Calculated properties

| formula | case | theory | remark | result |
|---|---|---|---|---|
| thermal atomic layer deposition of NiSi on Ni/Si-terminated NiSi(111) using Ni(Me-amd)2 followed by SiH₂Cl₂ | doses: 10 Pa for 2 s then 100 Pa for 10 s, with 5 s purges, Me-amd: N,N'-dimethylacetamidinate | a mean-field microkinetic model on RPBE//rev-vdW-DF2 (worse than guessing on published processes) | this model missed its lab check; growth from the precursor alone may be false; the precursor already loosens a ligand as it lands; the model has no sink for the precursor's carbon, so any that stays limits growth; no growth of NiSi, with solid C favoured; that may be false, as this functional puts deposition too far uphill | net areal density of Ni atoms added per cycle at 200 °C 0.028 atoms/nm²; net areal density of Si atoms added per cycle at 200 °C 0.00 atoms/nm² |
| Ni(111) surface under thermal ALD of Ni with Ni(CO)₄ and 1,3-cyclohexadiene supplied in turn | doses: 10 Pa for 2 s then 100 Pa for 10 s, with 5 s purges, chd: 1,3-cyclohexadiene | a mean-field microkinetic model on RPBE//rev-vdW-DF2 (worse than guessing on published processes) | this model missed its lab check; the model has no sink for the precursor's carbon, so any that stays limits growth; unlimited, CVD-like growth from an endless supply of gas | net areal density of Ni atoms added per cycle at 100 °C 740 atoms/nm² |